monoclinic ZrTeS2 (P2_1/m)
functional: r²SCAN+SOC
spin-splitting energy ΔE (VB): 0.00 meV
valence-band spin-splitting coefficient α: 0.00 eV Å
conduction-electron spin splitting: 0.00 meV
conduction-band spin-splitting coefficient α: 0.00 eV Å

triclinic C27H24FeN2 (P1)
functional: r²SCAN+SOC
spin-splitting energy ΔE (VB): 0.00 meV
conduction-electron spin splitting: 0.00 meV

rhombohedral Rb3Tl3CaCl8 (R-3m)
functional: r²SCAN+SOC
spin-splitting energy ΔE (VB): 0.00 meV
valence-band spin-splitting coefficient α: 0.00 eV Å
conduction-electron spin splitting: 0.00 meV
conduction-band spin-splitting coefficient α: 0.00 eV Å

Ba3InAs3 (Pnma)
functional: r²SCAN+SOC
spin-splitting energy ΔE (VB): 0.00 meV
valence-band spin-splitting coefficient α: 0.00 eV Å
conduction-electron spin splitting: 0.00 meV
conduction-band spin-splitting coefficient α: 0.00 eV Å

monoclinic Ba4SiI4 (C2/m)
functional: r²SCAN+SOC
spin-splitting energy ΔE (VB): 0.00 meV
valence-band spin-splitting coefficient α: 0.00 eV Å
conduction-electron spin splitting: 0.00 meV
conduction-band spin-splitting coefficient α: 0.00 eV Å

C11H15BO3 (P-1)
functional: r²SCAN+SOC
spin-splitting energy ΔE (VB): 0.00 meV
valence-band spin-splitting coefficient α: 0.00 eV Å
conduction-electron spin splitting: 0.00 meV
conduction-band spin-splitting coefficient α: 0.00 eV Å

orthorhombic Ag2GeSeS2 (Cmc2_1)
functional: r²SCAN+SOC
spin-splitting energy ΔE (VB): 29 meV
conduction-electron spin splitting: 2 meV
conduction-band spin-splitting coefficient α: 0.22 eV Å

monoclinic In4(P2S6)3 (P2_1/c)
functional: r²SCAN+SOC
spin-splitting energy ΔE (VB): 0.00 meV
valence-band spin-splitting coefficient α: 0.00 eV Å
conduction-electron spin splitting: 0.00 meV
conduction-band spin-splitting coefficient α: 0.00 eV Å

CsBeI3 (C2/m)
functional: r²SCAN+SOC
spin-splitting energy ΔE (VB): 0.00 meV
valence-band spin-splitting coefficient α: 0.00 eV Å
conduction-electron spin splitting: 0.00 meV
conduction-band spin-splitting coefficient α: 0.00 eV Å

Au3NbTe2Se2 (Cmm2)
functional: r²SCAN+SOC
spin-splitting energy ΔE (VB): 10 meV
valence-band spin-splitting coefficient α: 0.36 eV Å
conduction-electron spin splitting: 0.00 meV
conduction-band spin-splitting coefficient α: 0.13 eV Å

tetragonal Ag2GaBSe4 (I-4)
functional: r²SCAN+SOC
spin-splitting energy ΔE (VB): 69 meV
valence-band spin-splitting coefficient α: 0.50 eV Å
conduction-electron spin splitting: 0.00 meV

monoclinic AcRe2O8Br (C2/m)
functional: r²SCAN+SOC
spin-splitting energy ΔE (VB): 0.00 meV
valence-band spin-splitting coefficient α: 0.00 eV Å
conduction-electron spin splitting: 0.00 meV
conduction-band spin-splitting coefficient α: 0.00 eV Å

triclinic AgBiP2S6 (P-1)
functional: r²SCAN+SOC
spin-splitting energy ΔE (VB): 0.00 meV
valence-band spin-splitting coefficient α: 0.00 eV Å
conduction-electron spin splitting: 0.00 meV
conduction-band spin-splitting coefficient α: 0.00 eV Å

trigonal ordered W0.5Mo0.5Se2 (P-3m1)
functional: r²SCAN+SOC
spin-splitting energy ΔE (VB): 0.00 meV
valence-band spin-splitting coefficient α: 0.00 eV Å
conduction-electron spin splitting: 0.00 meV
conduction-band spin-splitting coefficient α: 0.00 eV Å

orthorhombic Rb3AuBr6 (Immm)
functional: r²SCAN+SOC
spin-splitting energy ΔE (VB): 0.00 meV
valence-band spin-splitting coefficient α: 0.00 eV Å
conduction-electron spin splitting: 0.00 meV
conduction-band spin-splitting coefficient α: 0.00 eV Å

cubic P2SeO7 (Pa-3)
functional: r²SCAN+SOC
spin-splitting energy ΔE (VB): 0.00 meV
valence-band spin-splitting coefficient α: 0.00 eV Å
conduction-electron spin splitting: 0.00 meV
conduction-band spin-splitting coefficient α: 0.00 eV Å

langasite-type Sr3Ga3NbSi2O14
functional: r²SCAN+SOC
spin-splitting energy ΔE (VB): 12 meV
conduction-electron spin splitting: 0.00 meV

RbSbS2 (P-1)
functional: r²SCAN+SOC
spin-splitting energy ΔE (VB): 0.00 meV
valence-band spin-splitting coefficient α: 0.00 eV Å
conduction-electron spin splitting: 0.00 meV
conduction-band spin-splitting coefficient α: 0.00 eV Å

orthorhombic Ca5Sn2As6 (Pbam)
functional: r²SCAN+SOC
spin-splitting energy ΔE (VB): 0.00 meV
valence-band spin-splitting coefficient α: 0.00 eV Å
conduction-electron spin splitting: 0.00 meV
conduction-band spin-splitting coefficient α: 0.00 eV Å

hexagonal CsRb4KSb2 (P-6m2)
functional: r²SCAN+SOC
spin-splitting energy ΔE (VB): 110 meV
conduction-electron spin splitting: 0.00 meV

monoclinic K3Y2InS6 (C2/m)
functional: r²SCAN+SOC
spin-splitting energy ΔE (VB): 0.00 meV
valence-band spin-splitting coefficient α: 0.00 eV Å
conduction-electron spin splitting: 0.00 meV
conduction-band spin-splitting coefficient α: 0.00 eV Å

triclinic C8H8Cl2O4S (P-1)
functional: r²SCAN+SOC
spin-splitting energy ΔE (VB): 0.00 meV
valence-band spin-splitting coefficient α: 0.00 eV Å
conduction-electron spin splitting: 0.00 meV
conduction-band spin-splitting coefficient α: 0.00 eV Å

monoclinic Ba2Nb2O7 (C2/m)
functional: r²SCAN+SOC
spin-splitting energy ΔE (VB): 0.00 meV
valence-band spin-splitting coefficient α: 0.00 eV Å
conduction-electron spin splitting: 0.00 meV
conduction-band spin-splitting coefficient α: 0.00 eV Å

triclinic C4H6CdO6 (P-1)
functional: r²SCAN+SOC
spin-splitting energy ΔE (VB): 0.00 meV
valence-band spin-splitting coefficient α: 0.00 eV Å
conduction-electron spin splitting: 0.00 meV
conduction-band spin-splitting coefficient α: 0.00 eV Å